Simulation summary

Within DFT-r2SCAN, CoCrGeRu (F-43m) is found to have a magnetic moment per atom of 0.8 μ_B/atom.